Computed values

formula	symmetry	case	theory	remark	result
Si2H6* → SiH3SiH2* + H* step on Si-terminated Mo3Si(110) at a PF3 precoverage of 3.7 nm⁻²	-	surface cell area 1.35 nm²	RPBE//rev-vdW-DF2	not checked against measurements; the layer rearranges into a higher form than its reference, and a lower one may exist	energy change of the surface reaction, each species adsorbed on its own -0.24 eV
4H-SiC	P63mc	P on Si's site next to vanadium (V, which isn't a vacancy) on Si's site, 4H polytype, charge 0, spin 1, on the quasi-cubic site of Si and the quasi-cubic site of Si, about C1 symmetry, nucleus: Si with 4 C at 1.83 to 1.93 Å, 3.08 Å from the atom with the most spin	r2SCAN on HSE06 geometries	the isotropic part lacks core polarization	²⁹Si Fermi contact term -21.2 MHz; anisotropic ²⁹Si hyperfine constant b (A∥ = a + 2b) -0.76 MHz
GaAs	F-43m	interstitial Na at the antiphase boundary on (110), after sliding sideways from the ideal structure, charge +1, relative to its lowest site in the bulk	HSE06 on r2SCAN geometries (VASP)	not checked against measurements	E_seg (1.0 Å from the fault midplane, coordinated by 5 Ga + 5 As) -0.034 eV; E_seg (3.0 Å from the fault midplane, coordinated by 4 Ga + 6 As) -0.098 eV
beta-silicon nitride	-	H–O complex (H_i–O_N), 3-coordinate N site, mean N–Si bond length 1.73 Å, spin-only moments 1 μB (charge -1) and 0 μB (charge -2), charge -2 in a higher-lying local minimum	DFT (r2SCAN)	one charge is never the lowest (negative U); the pair isn't bound at some charges; such barriers missed their lab check, and real ones can be far lower	classical e⁻ capture barrier (CCD curve crossing, q_initial = -1) 0.38 eV